DFT results

Within transition-state theory on rev-vdW-DF2//r²SCAN+rVV10 (no better than guessing on published processes), the initial uptake of RuO4 after the inhibitor bis(dimethylamino)dimethylsilane (100 Pa; a full layer wherever it stays) on clean Cu(111) vs. SiOCH modelled as methylated a-SiO2 with 2.8 Si-CH3/nm² and 1.4 OH/nm² (at 10 Pa precursor) (remark: this method missed its lab check on sticking probabilities; first steps on ideal surfaces, not a film's selectivity; one patch of a glass that a learned potential made; the limits are for a further step that takes 1 s or no time; the slab may have a lower form; this approach missed its lab check on selectivity; uptake on Cu(111) may be too high; uptake on SiOCH may be too low) is found to have a lower bound on log10 of the ratio of uptake rates, Cu(111) to SiOCH, at 150 °C of 1.1, a lower bound on log10 of the ratio of uptake rates, Cu(111) to SiOCH, at 250 °C of 1.5, a lower bound on log10 of the ratio of uptake rates, Cu(111) to SiOCH, at 350 °C of 1.7, a log10(uptake rate on Cu(111) / uptake rate on SiOCH) at 150 °C, upper limit of 4.3, a log10(uptake rate on Cu(111) / uptake rate on SiOCH) at 250 °C, upper limit of 6.7 and a log10(uptake rate on Cu(111) / uptake rate on SiOCH) at 350 °C, upper limit of 8.3.